Compound  Space group  Case  Functional  Remark  Isotropic hyperfine coupling constant of ¹⁷⁷Hf [MHz]  ¹⁷⁷Hf anisotropic hyperfine parameter b (A∥ = a + 2b) [MHz]
monoclinic HfO2  P21/c  Ni on Hf's site, charge +1, spin 1/2, about C1 symmetry, nucleus: Hf with 7 O at 2.04 to 2.37 Å, 2.37 Å from the atom with the most spin  PBEsol on HSE06 geometries  hardly checked against measurements for such a metal; a lower, rearranged state exists; the ground state is unsure; the isotropic part lacks core polarization  -10.2  -0.25